DFT results

| crystal | symmetry | method | result |
|---|---|---|---|
| double perovskite Ba2InTaO6 | - | Boltzmann equation in r2SCAN | wave-like tunneling fraction of the lattice thermal conductivity at 300 K from the Boltzmann transport equation with r2SCAN 5.75 %; max-to-min anisotropy ratio of the phonon thermal conductivity at 300 K from r²SCAN BTE calculations 1.00; r2SCAN BTE phonon thermal conductivity κ_ph in the direction of poorest heat conduction at 300 K 6.65 W/m-K; mean phonon Γ/ω (r2SCAN, 300 K) 2.1 %; r2SCAN BTE lattice thermal conductivity at 300 K, averaged over x, y and z 6.65 W/m-K |
| Ca4ZrO6 | R-3c | Boltzmann equation in r2SCAN | wave-like tunneling fraction of the lattice thermal conductivity at 300 K from the Boltzmann transport equation with r2SCAN 37.70 %; maximum-to-minimum directional phonon thermal conductivity ratio at 300 K from the r²SCAN functional 1.8; κ_lat along the lowest-conductivity axis (T = 300 K, r²SCAN) 1.65 W/m-K; mean phonon Γ/ω (r2SCAN, 300 K) 6.1 %; r2SCAN BTE lattice thermal conductivity at 300 K, averaged over x, y and z 2.09 W/m-K |